- TaSi<sub>4</sub>C<sub>5</sub> (P3m1), point defect Si<sub>Ta</sub><sup>0</sup>, 40-atom cell, μ<sub>i</sub> = μ<sub>i</sub>(pure element): DFT (PBE) (remark: doubtful: it includes the strain energy of another functional's geometry) formation energy -0.5 eV
- In3P2As (P3m1), neutral In vacancy (next to 3 As and 1 P), 24-atom cell, from the pure elements: MACE-MPA-0+D3(BJ) (machine-learned potential) formation energy 2.3 eV
- Si<sub>3</sub>CGe<sub>2</sub> (P3m1), point defect C<sub>Ge</sub><sup>0</sup> (site 2 of 2), 24-atom cell, μ<sub>i</sub> = μ<sub>i</sub>(pure element): DFT (r2SCAN) (remark: doubtful: it includes the strain energy of another functional's geometry) formation energy 0.3 eV
- GeSiO4 (Cmmm), neutral Ge vacancy, 24-atom cell, from the pure elements: WC (remark: doubtful: it includes the strain energy of another functional's geometry) formation energy 10.2 eV